{"compound": "RuTiO₄", "space_group": "Cmmm", "system": "(010) slab, 13.3 Å film", "method": "DFT-PBE", "mean nearest-neighbour distance [Å]": 1.922, "geometric slab thickness excluding atomic radii [Å]": 12.66, "closest atom–atom distance [Å]": 1.812}
{"compound": "HfScSi", "space_group": "P6₃/mmc", "system": "(10-10) slab, 8.1 Å film", "method": "DFT-PBEsol", "mean nearest-neighbour distance [Å]": 2.758, "geometric slab thickness excluding atomic radii [Å]": 7.351, "closest atom–atom distance [Å]": 2.670}
{"compound": "Zr₃HfO₈", "space_group": "Immm", "system": "(010) slab, 3.5 Å film", "method": "DFT-PBE", "mean nearest-neighbour distance [Å]": 2.061, "geometric slab thickness excluding atomic radii [Å]": 2.575, "closest atom–atom distance [Å]": 2.044}
{"compound": "Ag2PdO2", "space_group": "Immm", "system": "(010) surface, 6.8 Å film", "method": "DFT (r2SCAN)", "mean nearest-neighbour distance [Å]": 2.137, "geometric slab thickness excluding atomic radii [Å]": 4.672, "closest atom–atom distance [Å]": 2.037}
{"compound": "GeBi₂Se₄", "space_group": "R3m", "system": "two-dimensional crystal, 2 layers", "method": "rev-vdW-DF2", "mean nearest-neighbour distance [Å]": 2.837, "out-of-plane distance between the outermost atoms [Å]": 23.83, "mean interlayer spacing ⟨d⟩ [Å]": 13.22}
{"compound": "vacancy-ordered double perovskite HfCs₂Cl₆", "system": "(111) slab, 11.9 Å film", "method": "DFT-PBEsol", "mean nearest-neighbour distance [Å]": 2.699, "geometric slab thickness excluding atomic radii [Å]": 8.832, "closest atom–atom distance [Å]": 2.436}
{"compound": "BaSeO₃", "space_group": "P2₁/m", "system": "(010) slab, 8.5 Å film", "method": "DFT-PBEsol", "mean nearest-neighbour distance [Å]": 1.898, "geometric slab thickness excluding atomic radii [Å]": 7.975, "closest atom–atom distance [Å]": 1.692}
{"compound": "Ga₂TeSe", "space_group": "P-3m1", "system": "two-dimensional crystal, 2 layers", "method": "PBE+D3(BJ)", "mean nearest-neighbour distance [Å]": 2.518, "out-of-plane distance between the outermost atoms [Å]": 13.17, "mean interlayer spacing ⟨d⟩ [Å]": 8.371}
{"compound": "Zn2AsBr", "space_group": "R3m", "system": "sheet, 2 layers", "method": "PBE+D3(BJ)", "mean nearest-neighbour distance [Å]": 2.444, "out-of-plane distance between the outermost atoms [Å]": 10.42, "mean interlayer spacing ⟨d⟩ [Å]": 6.803}
{"compound": "MgZn2O3", "space_group": "P3m1", "system": "(11-20) surface, 8.2 Å film", "method": "DFT-PBE", "mean nearest-neighbour distance [Å]": 1.938, "geometric slab thickness excluding atomic radii [Å]": 6.552, "closest atom–atom distance [Å]": 1.863}
{"compound": "ZnMg₃O₄", "space_group": "R-3m", "system": "(11-20) slab, 4.5 Å film", "method": "DFT-PBEsol", "mean nearest-neighbour distance [Å]": 2.034, "geometric slab thickness excluding atomic radii [Å]": 2.936, "closest atom–atom distance [Å]": 1.981}
{"compound": "PtSeTe", "space_group": "P3m1", "system": "(11-20) surface, 5.9 Å film", "method": "DFT-PBE", "mean nearest-neighbour distance [Å]": 2.538, "geometric slab thickness excluding atomic radii [Å]": 3.697, "closest atom–atom distance [Å]": 2.451}
{"compound": "rock salt MgO", "system": "(001) slab, 12.5 Å film", "method": "DFT (LDA)", "mean nearest-neighbour distance [Å]": 2.076, "geometric slab thickness excluding atomic radii [Å]": 10.46, "closest atom–atom distance [Å]": 2.067}
{"compound": "ReWS₄", "space_group": "C2/m", "system": "two-dimensional crystal, 1 layer", "method": "r2SCAN+D3(BJ)", "mean nearest-neighbour distance [Å]": 2.387, "out-of-plane distance between the outermost atoms [Å]": 3.228, "unit cell dimension a [Å]": 3.157, "b-axis length [Å]": 5.523}
{"compound": "scheelite ZrGeO₄", "system": "(001) slab, 10.5 Å film", "method": "DFT (r2SCAN)", "mean nearest-neighbour distance [Å]": 1.832, "geometric slab thickness excluding atomic radii [Å]": 9.725, "closest atom–atom distance [Å]": 1.774}
{"compound": "AlGa₂As₃", "space_group": "Imm2", "system": "(100) slab, 8.1 Å film", "method": "DFT-PBEsol", "mean nearest-neighbour distance [Å]": 2.446, "geometric slab thickness excluding atomic radii [Å]": 6.566, "closest atom–atom distance [Å]": 2.430}
{"compound": "Al₂GeSiO₇", "space_group": "Cm", "system": "(010) slab, 7.8 Å film", "method": "DFT-PBEsol", "mean nearest-neighbour distance [Å]": 1.722, "geometric slab thickness excluding atomic radii [Å]": 6.900, "closest atom–atom distance [Å]": 1.599}
{"compound": "CsLaCdN2", "space_group": "Cmc21", "system": "(100) surface, 5.6 Å film", "method": "DFT-PBEsol", "mean nearest-neighbour distance [Å]": 2.373, "geometric slab thickness excluding atomic radii [Å]": 5.412, "closest atom–atom distance [Å]": 2.123}
{"compound": "PbBr₂", "space_group": "P6₃mc", "system": "two-dimensional crystal, 4 layers", "method": "rev-vdW-DF2", "mean nearest-neighbour distance [Å]": 3.058, "out-of-plane distance between the outermost atoms [Å]": 22.35, "mean interlayer spacing ⟨d⟩ [Å]": 6.319}
{"compound": "Pb₃K₂C₃O₉F₂", "space_group": "P6₃/mmc", "system": "two-dimensional crystal, 2 layers", "method": "PBE+D3(BJ)", "mean nearest-neighbour distance [Å]": 1.712, "out-of-plane distance between the outermost atoms [Å]": 21.14, "mean interlayer spacing ⟨d⟩ [Å]": 11.71}
{"compound": "SnC", "space_group": "P3m1", "system": "(11-20) slab, 7.2 Å film", "method": "DFT-PBE", "mean nearest-neighbour distance [Å]": 1.906, "geometric slab thickness excluding atomic radii [Å]": 6.069, "closest atom–atom distance [Å]": 1.294}
{"compound": "gamma-AlLiO₂", "system": "(001) slab, 6.3 Å film", "method": "DFT-PBE", "mean nearest-neighbour distance [Å]": 1.747, "geometric slab thickness excluding atomic radii [Å]": 4.945, "closest atom–atom distance [Å]": 1.678}
{"compound": "CuPt-ordered AlGaAs₂", "space_group": "R3m", "system": "(11-20) slab, 4.0 Å film", "method": "DFT (r2SCAN)", "mean nearest-neighbour distance [Å]": 2.386, "geometric slab thickness excluding atomic radii [Å]": 2.466, "closest atom–atom distance [Å]": 2.385}
{"compound": "HgAs2O6", "space_group": "P-31m", "system": "(11-20) surface, 9.9 Å film", "method": "DFT-PBE", "mean nearest-neighbour distance [Å]": 1.863, "geometric slab thickness excluding atomic radii [Å]": 10.19, "closest atom–atom distance [Å]": 1.752}